Simulation summary

Within rev-vdW-DF2, the splitting of surface-bound C2H2 into 2 surface-bound CH fragments on iridium(111) with a pre-existing boron coverage of 23.3 atoms per nm² (1.03 nm² cell) (remark: this method missed its lab check on clean surfaces' barriers; the surface itself rearranges; the layer rearranges into a lower form than its reference; the saddle has no imaginary mode on a rigid slab; the layer rearranges into a higher form than its reference, and a lower one may exist; the search may have missed a lower arrangement of the layer) is found to have an Ea of the reverse step, with the products adsorbed apart as the reference of 2.50 eV. Within rev-vdW-DF2, C2H2* dissociation to CHC* + H* over O-precovered (13.7 nm⁻²), Al-terminated θ-CuAl2(001) (1.46 nm² cell) (remark: this method missed its lab check on clean surfaces' barriers; the surface itself rearranges; the layer rearranges into a lower form than its reference; the layer has a lower arrangement that the search missed; counts from the reactant's rearranged layer; may include a further rebuilding of the surface) is found to have an Ea of the reverse step, with the products adsorbed apart as the reference of 2.11 eV. the reaction of adsorbed H2 with adsorbed O to give adsorbed OH and adsorbed H on Mo(110) pre-covered with 10.7 O atoms per nm² (1.12 nm² cell) was studied in RPBE//rev-vdW-DF2 (remark: the layer rearranges into a lower form than its reference; the layer has a lower arrangement that the search missed; the layer rearranges into a higher form than its reference, and a lower one may exist), where its Ea of the reverse step, with the products adsorbed apart as the reference equals 1.60 eV. chlorine transfer to the surface (SiH2Cl2* → SiH2Cl* + Cl*) on Si-terminated C54-TiSi2(111) with an initial Br adatom density of 8.8 nm⁻² (1.36 nm² cell) was studied in rev-vdW-DF2 (remark: this method missed its lab check on clean surfaces' barriers; the surface itself rearranges; an adsorbed state may be short-lived; the layer has a lower arrangement that the search missed; counts from the reactant's rearranged layer; the top may be too high, as its layer is in a higher form than the reactant's; the search may have missed a lower arrangement of the layer; may include a further rebuilding of the surface; the layer is metastable; only an estimate, as no saddle converged), where its Ea of the reverse step, with the products adsorbed apart as the reference equals 2.22 eV. Within optB88-vdW//rev-vdW-DF2, the reaction CCHCHCHC(C)CHC* → CCHC(C)CHCHCC* + H* on Ru(0001) precovered with 3.9 O per nm² (1.02 nm² cell) (remark: the same calculation in rev-vdW-DF2 missed its lab check on clean surfaces' barriers; the layer rearranges into a higher form than its reference, and a lower one may exist) is found to have an Ea of the reverse step, with the products adsorbed apart as the reference of 0.69 eV. the reaction RhCl(PF3)* → RhCl* + PF3* on Rh(111) precovered with 6.0 N per nm² (1.01 nm² cell) was studied in r2SCAN+rVV10//rev-vdW-DF2 (remark: the same calculation in rev-vdW-DF2 missed its lab check on clean surfaces' barriers; the layer rearranges into a lower form than its reference; the layer has a lower arrangement that the search missed; the slab's lower magnetic state isn't used), where its Ea of the reverse step, with the products adsorbed apart as the reference equals 1.26 eV. the splitting of surface-bound MoO2Br2 into adsorbed MoO2Br and one bromine adatom on the silicon-terminated (112) face of tetragonal MoSi2 precovered with 12.1 oxygen atoms per square nanometer (1.24 nm² cell) was studied in rev-vdW-DF2 (remark: this method missed its lab check on clean surfaces' barriers; the surface itself rearranges; the layer has a lower arrangement that the search missed; the layer rearranges into a higher form than its reference, and a lower one may exist; may include a further rebuilding of the surface), where its Ea of the reverse step, with the products adsorbed apart as the reference equals 1.74 eV. Within optB88-vdW//rev-vdW-DF2, the reaction O2* → 2 O* on Ru/Si-terminated CsCl-type RuSi(110) precovered with 13.4 O per nm² (0.97 nm² cell) (remark: the same calculation in rev-vdW-DF2 missed its lab check on clean surfaces' barriers; the surface itself rearranges; the layer rearranges into a lower form than its reference; the layer has a lower arrangement that the search missed; the layer rearranges into a higher form than its reference, and a lower one may exist; may include a further rebuilding of the surface; the path may rise further; only an estimate, as no saddle converged) is found to have an Ea of the reverse step, with the products adsorbed apart as the reference of 3.31 eV. the reaction Si3H8* → SiH3SiHSiH3* + H* on Si-terminated CoSi2(111) precovered with 6.3 CH2CHCH2 per nm² (1.12 nm² cell) was studied in optB88-vdW//rev-vdW-DF2 (remark: the same calculation in rev-vdW-DF2 missed its lab check on clean surfaces' barriers; the surface itself rearranges; an adsorbed state may be short-lived; the search may have missed a lower arrangement of the layer; the barrier may be too low, as DFT didn't follow the whole path), where its Ea of the reverse step, with the products adsorbed apart as the reference equals 0.86 eV. Within RPBE//rev-vdW-DF2, the reaction OH* → H* + O* on Co/Si-terminated CoSi(100) precovered with 15.4 Si per nm² (1.17 nm² cell) (remark: the surface itself rearranges; the layer rearranges into a higher form than its reference, and a lower one may exist; the barrier may be too high, as the path starts above the reactants' lowest state) is found to have an Ea of the reverse step, with the products adsorbed apart as the reference of 1.93 eV. Within optB88-vdW//rev-vdW-DF2, the reaction SiH4* → SiH3* + H* on Ni-terminated δ-Ni2Si(100) (axes b < a < c) precovered with 1.9 (EtCp) per nm² (1.57 nm² cell) (remark: the same calculation in rev-vdW-DF2 missed its lab check on clean surfaces' barriers; the top lies below the separated reactants or products) is found to have an Ea of the reverse step, with the products adsorbed apart as the reference of -0.07 eV and a saddle-point energy with respect to the gaseous reactant of -1.26 eV. the transfer of one hydrogen atom from CH4* to the surface, leaving CH3*, on Al/Ni-terminated NiAl(110) at an initial coverage of 12.8 Al* per nm² (0.94 nm² cell) was studied in rev-vdW-DF2 (remark: this method missed its lab check on clean surfaces' barriers; the surface itself rearranges), where its Ea of the reverse step, with the products adsorbed apart as the reference equals 1.39 eV. SiHCl3* → SiHCl2* + Cl* on Si-precovered Ni/Si-terminated NiSi(111) (2.6 Si/nm²) (1.16 nm² cell) was studied in RPBE//rev-vdW-DF2, where its Ea of the reverse step, with the products adsorbed apart as the reference equals 2.15 eV and its saddle-point energy with respect to the gaseous reactant equals 1.65 eV. Within rev-vdW-DF2, the reaction CH3* → CH2* + H* on Al-terminated RuAl(100) precovered with 5.6 CH3 per nm² (1.07 nm² cell) (remark: this method missed its lab check on clean surfaces' barriers) is found to have an Ea of the reverse step, with the products adsorbed apart as the reference of 0.99 eV and a transition-state energy relative to that on the clean surface, both referenced to the gas phase of 0.12 eV.